DFT results

- La2Fe2O3S2 [I4/mmm]: DFT-r2SCAN O 2p PDOS per atom integrated over occupied states 4.8, occupied O 2p band center relative to the valence band maximum -3.91 eV, S 3p PDOS per atom integrated over occupied states 4.9, occupied S 3p band center relative to the valence band maximum -3.26 eV
- KCuInCl₅ [C2/c]: r2SCAN+rVV10 K 3p PDOS per atom integrated over occupied states 6.0, occupied K 3p band center relative to the valence band maximum -13.24 eV, Cu 3d PDOS per atom integrated over occupied states 9.8, occupied Cu 3d band center relative to the valence band maximum -0.50 eV, In 5s PDOS per atom integrated over occupied states 0.9, occupied In 5s band center relative to the valence band maximum -7.97 eV
- AgPtF5 [C2/c]: DFT-r2SCAN Ag 4d PDOS per atom integrated over occupied states 9.9, occupied Ag 4d band center relative to the valence band maximum -0.66 eV, Pt 5d PDOS per atom integrated over occupied states 7.4, occupied Pt 5d band center relative to the valence band maximum -4.36 eV, F 2p PDOS per atom integrated over occupied states 5.5, occupied F 2p band center relative to the valence band maximum -4.68 eV
- La₄SeBr₅ [C2/m]: r2SCAN+rVV10 Br 4p PDOS per atom integrated over occupied states 5.3, normalized first moment of the occupied Br 4p projected density of states about E_F -5.50 eV